HSE06, on the structure from r2SCAN, of the electrons alone, at long wavelengths gives GdB3O6 (Cc) a refractive index n of 1.558 and a birefringence Δn of 0.074. r2SCANh, of the electrons alone, at long wavelengths gives bismuth pyrotitanate (P31) a refractive index n of 2.441 and a birefringence Δn of 0.004.